Simulation summary

[r2SCAN-D4//ωB97X-D3(BJ)] the gas-phase dissociative ionization e⁻ + Si(OMe)3(OAc) → Si(OMe)2(OAc)⁺ + OCH3 + 2 e⁻ (remark: not checked against measurements): thermochemical threshold at 0 K = 10.30 eV
[ωB97X-D3(BJ)] product complex of the gas-phase reaction Hf(CH3)2Cp2 + SiCl(OSiH3)3 → Hf(CH3)Cp2Cl + Si(CH3)(OSiH3)3, singlet; second reactant: a molecular model of a chloride; surface modeled: silica: d(Hf–C) for the bond broken by the reaction = 4.63 Å, MBO(Hf–C) for the bond broken during the reaction = 0.00, d(Si–Cl) for the bond broken by the reaction = 3.91 Å, MBO(Si–Cl) for the bond broken during the reaction = 0.00, separation of the hafnium and chlorine atoms between which the reaction forms a bond = 2.42 Å, Hf-Cl Mayer bond order (bond formed by the reaction) = 0.93
[r2SCAN+rVV10//rev-vdW-DF2] SiH2F2 adsorbed on the Ir (211) facet (remark: the same calculation in rev-vdW-DF2 missed its lab check; some starts fell apart, so it may be short-lived): adsorption energy (negative values indicate binding) = -0.45 eV, formation energy taking HF(g), SiH4(g) and H2(g) as reference states = -3.05 eV
[rev-vdW-DF2//r2SCAN+rVV10] W(110) + 5.3 Cl nm⁻² (terrace), etch step *WOCl + *Cl → WOCl2(g) (the W is an adatom, and takes Cl from the terrace), 1.13 nm² cell (remark: not checked against measurements): Ea = 0.90 eV, activation energy of the reverse reaction, measured from the adsorbed products = 0.19 eV